Calculated properties

β-Si₃N₄(0001) surface bearing 6.0 OH and 6.0 NH per nm², with adsorbed SiCl₄, intact molecule, surface coverage 0.67 nm^-2 by r²SCAN+rVV10 (remark: the surface is metastable, as it has a lower form) → net Bader charge of the adsorbate 0.02 e, VL shift upon adsorption -0.15 eV
the reaction MoCp(CO)2(NO)* → MoCp(CO)2* + NO* on Mo(110) precovered with 1.7 (Cp) per nm², 1.75 nm² cell by harmonic transition-state theory on rev-vdW-DF2 (remark: this method missed its lab check on clean surfaces' barriers; the barrier may be too high, as the path starts above the reactants' lowest state; may be too fast, as any rise to the separated fragments isn't counted) → log10 of the unblocked reaction probability per gas-surface encounter at 300 °C (no blocking by the layer) 0.0
Si(nPr)Cl3 adsorbed on amorphous Si2N2O with 1.7 NH2, 3.4 OH and 3.4 NH per nm², intact molecule, surface coverage 0.85 nm^-2 by r²SCAN+rVV10 (remark: not checked against measurements; one small patch, and a learned potential made the glass; the surface is metastable, as it has a lower form) → adsorption energy (negative if bound) -0.65 eV
L21 Cu₂ScAl by TASK (remark: not checked against measurements) → ρ₀λ figure of merit in the constant-mean-free-path approximation 12.4 ×10⁻¹⁶ Ω m²
nickel silicide (Ni₂Si) [Pnma], (110)-oriented surface, outer planes as cut: Si/Si/Ni/Ni at depths of 0.0/0.2/0.4/0.7 Å, axes: 5.0 × 3.7 × 7.0 Å by optB88-vdW//rev-vdW-DF2 (remark: not checked against measurements) → WF 5.05 eV; vs experimental value: Ni2Si (Pnma): work function 4.94 eV
the reaction cyclo[C(C(C)(CH2))CCHC(CH2)CHCH]* + O* → cyclo[C(C(C)(CH2))CCC(CH2)CHCH]* + OH* on Ru(10-15) by harmonic transition-state theory on optB88-vdW//rev-vdW-DF2 (remark: the same calculation in rev-vdW-DF2 missed its lab check on barriers; a lower minimum lies just before the saddle) → log10(kf/s⁻¹) at 200 °C, per site at unit coverages -1.9, log10(kf/s⁻¹) at 300 °C, per site at unit coverages 0.8, log10(kf/s⁻¹) at 400 °C, per site at unit coverages 2.7
first transition state in the aqueous cleavage of the Ge-Ge bond of GeH(OH)2-GeH3 (a cluster model of germanium) by OH⁻, 3 further explicit waters, etchant at 1 mol/L, associative path; at this point: Ge-O forms by B3LYP-D4/C-PCM → germanium–germanium separation along the bond to the leaving group 2.439 angstrom, abs(ν_imag) 104 cm^-1, internuclear distance of the nascent Ge–O bond 3.266 angstrom, angle between the forming bond and the leaving-group bond 75 degrees
bare rutile SnO2(110), ordered monolayer of the thiol C8H18S (R-SH → RS* + H*, R = octyl, H* on a surface anion), 3.11 molecules per nm², 2 per cell by BEEF-vdW on rev-vdW-DF2 geometries (remark: not checked against measurements; sensitive to the slab's thickness) → monolayer formation energy per molecule from the uncoated substrate and the vapor (negative values favorable) -1.90 eV
asymmetric CSL boundary of fcc Cu with an O interstitial, Σ75, 52.2°, (3 -4 0)/(2 -11 10), rank 50 among 96 sites, lowest MLIP energy first, solute density 1.04 nm⁻² by LAK + Landauer transport (remark: the same calculation in r2SCAN missed its lab check on pure metals' clean boundaries) → ΔγGB (specific resistance change from the clean GB) 0.123 fΩ m², resistance–area product (RA) 0.325 fΩ m², mean electron reflectivity 27.5 %, area-normalised Landauer conductance, G/A 0.8456 ×10¹⁵ S/m²
an antiparallel bilayer of SnSe2 sliding from AbC AcB to AbC BaC stacking, sites lettered from the bottom, anions in capitals by rev-vdW-DF2 (remark: not checked against measurements; sensitive to the choice of valence shells) → shear domain wall energy γDW from the Frenkel-Kontorova model 0.806 eV/nm, tensile domain wall energy (Frenkel-Kontorova model) 1.305 eV/nm, tensile domain wall width (Frenkel-Kontorova model) 4.84 nm
V_O defect in the interface region of a-Al₂O₃ on a-InGa₃Zn₂O₈, within a-Al₂O₃, 4.2 Å beyond interface 1, first shell of 4 Al by HSE06 hybrid DFT (remark: one site in one model) → net magnetic moment (spin only) in charge state +1 1 μB, d_min(Al–Al) across the vacancy, q = +1 3.04 angstrom, highest Hirshfeld atomic spin density, on Al, q = +1 0.35 μB
reaction of the HF₂⁻ anion with GeH(OH)₂–SiH₃ (model compound for SiGe) that cleaves the Ge–Si linkage in water, plus 3 explicit H2O, etchant conc. 1 M, proceeding associatively on a path other than the lowest found by ωB97M-V/SMD//B3LYP-D4 (remark: this method missed its lab check; ωB97M-V's barriers for Ge and SiGe are far above those from measured etch rates) → activation free energy at 25 °C (largest rise from the reactants or any earlier minimum) 142.9 kJ/mol